DFT results

crystal & space group & system & method & HSE06 rms displacement of Ge along one axis at 0 K [Å] & HSE06 rms displacement of Ge along one axis at 298 K [Å] \\
\hline
germanium dioxide & I4_1/amd, No. 141 & element: Ge & harmonic phonons in HSE06 (as a correction to r2SCAN's) & 0.032 & 0.053 \\